Computed values

Compound & Symmetry & Theory & Result \\
\hline
Na2PtI6 & P-31m & r²SCAN+rVV10 & crystal density 4.93 g cm⁻³; atomization energy per atom 2.61 eV atom⁻¹ \\
Ba5In5Pb & P-6m2 & DFT-r2SCAN & crystal density 6.04 g cm⁻³; energy relative to competing phases 32 meV per atom; atomization energy per atom 2.91 eV atom⁻¹; electronic density of states at the Fermi level N(E$_F$) 0.35 per eV per atom \\
Ra2Pt2I & P63/mmc & r²SCAN+rVV10 & crystal density 9.18 g cm⁻³; energy relative to competing phases -20 meV per atom; atomization energy per atom 4.57 eV atom⁻¹; electronic density of states at the Fermi level N(E$_F$) 0.60 per eV per atom \\
Nb2BeBP & P-6m2 & DFT-r2SCAN & crystal density 6.33 g cm⁻³; energy relative to competing phases 27 meV per atom; atomization energy per atom 6.09 eV atom⁻¹; electronic density of states at the Fermi level N(E$_F$) 0.27 per eV per atom \\
LaMgAg & No. 189 & DFT-r2SCAN & crystal density 5.70 g cm⁻³; energy relative to competing phases -16 meV per atom; atomization energy per atom 3.11 eV atom⁻¹; electronic density of states at the Fermi level N(E$_F$) 1.04 per eV per atom \\
Ti$_3$Mo$_3$Ir$_2$ & No. 155 & DFT (LDA) & crystal density 11.52 g cm⁻³; electronic density of states at the Fermi level N(E$_F$) 0.70 per eV per atom \\
Na2ZnSnO4 & P2/m & DFT-r2SCAN & crystal density 5.35 g cm⁻³; energy relative to competing phases 32 meV per atom; atomization energy per atom 4.10 eV atom⁻¹ \\
Sm$_2$ThAlC & No. 131 & DFT-r2SCAN & crystal density 7.46 g cm⁻³; energy relative to competing phases 13 meV per atom; electronic density of states at the Fermi level N(E$_F$) 0.40 per eV per atom \\